DFT results

Calculations on tetragonal Al1 Eu2 Zn7 (P-4m2) with r²SCAN (remark: doubtful: it includes the strain energy of another functional's geometry) yield a formation energy of -0.31 eV/atom. With PBEsol, we obtain for rhombohedral Hg4 Se5 Sn1 (R-3m) a formation energy of -0.20 eV/atom. Calculations on monoclinic ordered InTe₀.₂₅S₀.₇₅ (C2/m) (Cm ordering, 0% unlike pairs) with PET-MAD-S 1.6 (machine-learned potential) yield a formation energy of -0.61 eV/atom. With HSE06+D3(BJ), we obtain for LaBiH2I4 (C2/m) (remark: doubtful: it includes the strain energy of another functional's geometry) a formation energy of -1.03 eV/atom. Calculations on V4CrSi3 (I4/mcm) with PBEsol yield a formation energy of -0.61 eV/atom. Calculations on tetragonal Au6 Bi1 Ni1 (P4/mmm) with LDA (remark: doubtful: it includes the strain energy of another functional's geometry) yield a formation energy of 0.12 eV/atom. Calculations on hexagonal Al1 As1 Ga2 N2 (P6₃mc) with rSCAN (remark: doubtful: it includes the strain energy of another functional's geometry) yield a formation energy of -0.30 eV/atom. Calculations on tetragonal O5 Pr2 S2 Ti2 (I4/mmm) with mBEEF (remark: doubtful: it includes the strain energy of another functional's geometry) yield a formation energy of -3.09 eV/atom. Calculations on MgSc2HfO (P4/mmm) with RPA@r2SCAN yield a formation energy of -1.14 eV/atom. Calculations on tetragonal Ce1 P2 Ru2 (I4/mmm) with OFR2 yield a formation energy of -1.02 eV/atom. Calculations on orthorhombic Hg3 Mg1 S1 Te3 (Pmm2) with r²SCAN yield a formation energy of -0.45 eV/atom. With PET-OMAD-S (machine-learned potential), we obtain for Sn2GeSiN4 (I-4) a formation energy of -0.08 eV/atom.